Calculated properties

Within PBE0@PBE, trigonal Al4GaInSb6 [P3m1, #156] is found to have a calculated minimum direct energy gap of 1.549 eV.
Within WC, monoclinic Al2GaInO6 [Cm, #8] (under biaxial strain of +1% in the (001) plane) is found to have a calculated minimum direct energy gap of 2.578 eV.
Within hybrid DFT (HSE06), tetragonal Al2GaInN4 [P-42m, #111] (P = 2.5 GPa) is found to have a calculated minimum direct energy gap of 3.064 eV.
Within HSE06@PBE, orthorhombic SnSiO4 [F222, #22] (-3% biaxial strain parallel to (001), zero out-of-plane strain) is found to have a calculated minimum direct energy gap of 4.221 eV.